Computed values

| Crystal | System | Theory | Remark | Enthalpy relative to the separated reactants at 298 K [kJ/mol] |
|---|---|---|---|---|
| reactant complex of the gas-phase protolysis Rh(cod)Cp + HCOOH → Rh(HCOO)(cod) + CpH | singlet; cod: 1,5-cyclooctadiene | ωB97M-V//ωB97X-D3(BJ) | not checked against measurements | -33.6 |